formula & space group & system & functional & E_vac − EF [eV] \\
\hline
rhombohedral LaPdPt₂ & R3̄m & (101̄4) facet & DFT-PBEsol & 3.41 \\